| Formula | Case | Method | Remark | Result |
|---|---|---|---|---|
| surface reaction CH₂CH_ads → CH₂_ads + CH_ads over Ru(0001) | - | optB88-vdW//rev-vdW-DF2 | the same calculation in rev-vdW-DF2 missed its lab check | activation barrier relative to the adsorbed reactant 0.98 eV |
| loss of one I atom from adsorbed SiHI₂ to the Mo(111) surface, leaving SiHI* and I* | - | rev-vdW-DF2 | this method missed its lab check; the saddle is mainly another motion than the bond's breaking; a reactant or product has no intact minimum; further bonds break past the saddle | activation barrier relative to the adsorbed reactant 0.03 eV |
| reaction Sc(acac)* → Sc* + acac* on Sc/Si-terminated ScSi(010) (axes c < a < b) | acac: acetylacetonate | optB88-vdW//rev-vdW-DF2 | the same calculation in rev-vdW-DF2 missed its lab check; the program warned about an electronic state | activation barrier relative to the adsorbed reactant 2.45 eV |
| AlH(CH₃)₂F_ad → AlH(CH₃)₂_ad + F_ad on Al-terminated γ-TiAl (110) | - | optB88-vdW//rev-vdW-DF2 | the same calculation in rev-vdW-DF2 missed its lab check | activation barrier relative to the adsorbed reactant 0.64 eV |
| the reaction Ta(NH)F5* → TaF5* + NH* on N-terminated ε-TaN(10-11) | - | optB88-vdW//rev-vdW-DF2 | the same calculation in rev-vdW-DF2 missed its lab check; the barrier may be far too high, as the path may not begin at the reactant's lowest pose | activation barrier relative to the adsorbed reactant 0.67 eV |
| the reaction SiF4* → SiF3* + F* on Si-terminated C49-TiSi2(021) (axes a < c < b) | - | r2SCAN+rVV10//rev-vdW-DF2 | the same calculation in rev-vdW-DF2 missed its lab check; DFT didn't follow the whole path | activation barrier relative to the adsorbed reactant 0.47 eV; energy of the activated complex relative to the reactant in the gas phase 0.25 eV |
| dissociation of adsorbed CH₂CHCH₂ into adsorbed CH₂CHCH and an adsorbed H atom on Si-terminated MnP-type RhSi(011) (axes b < a < c) | - | rev-vdW-DF2 | this method missed its lab check | activation barrier relative to the adsorbed reactant 0.94 eV |
| CF₃CCHC(CF₂)O_ads → CF₂CCHC(CF₂)O_ads + F_ads on aluminum-terminated theta-phase CuAl₂(001) | - | optB88-vdW//rev-vdW-DF2 | the same calculation in rev-vdW-DF2 missed its lab check; the barrier may be far too high, as the path may not begin at the reactant's lowest pose | activation barrier relative to the adsorbed reactant 0.53 eV |
| dissociation of adsorbed CHC into C2* and H* on Si-terminated TaSi₂(10-12) | - | r2SCAN+rVV10//rev-vdW-DF2 | the same calculation in rev-vdW-DF2 missed its lab check | activation barrier relative to the adsorbed reactant 1.86 eV |
| the reaction C2H6* → C2H5* + H* on Al/Sc-terminated Al3Sc(111) | - | r2SCAN+rVV10//rev-vdW-DF2 | the same calculation in rev-vdW-DF2 missed its lab check | activation barrier relative to the adsorbed reactant 1.38 eV; energy of the activated complex relative to the reactant in the gas phase 1.06 eV |
| the reaction CHCHO* → CHCO* + H* on Rh(211) | - | r2SCAN+rVV10//rev-vdW-DF2 | the same calculation in rev-vdW-DF2 missed its lab check; the slab's lower magnetic state isn't used | activation barrier relative to the adsorbed reactant 0.72 eV |
| reaction cyclo[C(CH2CH3)CH2CH2CHCH]* → EtCpH* + H* on Al/Ni-terminated NiAl(110) | EtCpH: 1-ethylcyclopentadiene | optB88-vdW//rev-vdW-DF2 | the same calculation in rev-vdW-DF2 missed its lab check | activation barrier relative to the adsorbed reactant 0.70 eV |
| elementary step C₂H₆* → C₂H₅* + H* on Si-terminated MoSi₂(10-11) (hexagonal phase) | - | r2SCAN+rVV10//rev-vdW-DF2 | the same calculation in rev-vdW-DF2 missed its lab check | activation barrier relative to the adsorbed reactant 1.41 eV; energy of the activated complex relative to the reactant in the gas phase 1.16 eV |
| the reaction Mo(NH)Cl4* → MoNCl4* + H* on Mo/N-terminated β-Mo2N(001) | - | r2SCAN+rVV10//rev-vdW-DF2 | the same calculation in rev-vdW-DF2 missed its lab check; only an estimate, as no saddle converged; further bonds break past the saddle | activation barrier relative to the adsorbed reactant 1.78 eV |
| surface reaction CHC_ads → C2_ads + H_ads on TiN(100), N/Ti termination | - | r2SCAN+rVV10//rev-vdW-DF2 | the same calculation in rev-vdW-DF2 missed its lab check | activation barrier relative to the adsorbed reactant 2.08 eV |
| dissociation of adsorbed Al(CH₃)₃F into Al(CH₃)₃* and F* on Al-terminated Al₃Ta(110) | - | r2SCAN+rVV10//rev-vdW-DF2 | the same calculation in rev-vdW-DF2 missed its lab check; only an estimate, as no saddle converged | activation barrier relative to the adsorbed reactant 0.73 eV |